Computed values

| Crystal | Space group | System | Functional | Remark | Result |
|---|---|---|---|---|---|
| HF attack on a Sn(OH)3-OSn(OH)3 cluster representing SnO2 with Sn–O bond rupture in aqueous medium | - | 1 further explicit water, etchant at 1 mol/L, a path on which the metal first binds the new group | ωB97M-V/C-PCM//B3LYP-D4 | this method missed its lab check; the change with temperature is unreliable; the metal has fewer neighbors than in many solids, so may react far more easily than its film; the metal may hold too few waters; ωB97M-V's barriers on metals are below measured ones; forms with a further bridge, which can be much lower, were left out | log10 of the per-bond transition state theory rate in s⁻¹ at 80 °C in 1 M etchant 3.2 |
| Ge(100)-p(2×2) (clean, buckled dimers) | - | surface Ge atom (bonded to 3 Ge, and to Si of the adsorbate; 0.5 Å below the adsorbate-free surface's top heavy atom) beside reacted SiI4 (split into I2Si (on Ge) and 2 × I (on Ge)), coverage 0.78 per nm² | r²SCAN on r²SCAN+rVV10 geometries | other products may be lower | initial-state Bader charge of Ge (no core hole) -0.08 e; net Bader charge of the core-ionized germanium atom, core-hole charge included -0.47 e |
| TiC | Fm-3m | P diffusing interstitially, at rest P takes a site of C and pushes that atom out, under 1 bar each of PH3 and H2, as if the solution stayed dilute and no compound formed | r²SCAN + harmonic transition-state theory | not checked against measurements; the lowest interstitial has a host atom off its site, which may take a high barrier to reach; in the undisturbed crystal it would dissolve less, bind to vacancies more strongly and perhaps move faster; a lower path may have been missed; reaching this path from the most stable site may cost more | log10 permeability in atoms/(m·s) at 100 °C -79.0; log10 permeability in atoms/(m·s) at 400 °C -33.5; log10 permeability in atoms/(m·s) at 800 °C -12.2 |
| zinc-blende GeSi | F-43m | interstitial N, ordered model, charge +1, no free-carrier scattering | r²SCAN + T-matrix and Boltzmann transport | this method missed its lab check on dopants that give free carriers; rough, as its electronic state depends on the k-points; the real, disordered material conducts heat much less well | number density of defects degrading the 300 K lattice thermal conductivity by 10% 1.1e+18 per cm³; number density of defects degrading the 300 K lattice thermal conductivity by 50% 3.2e+19 per cm³ |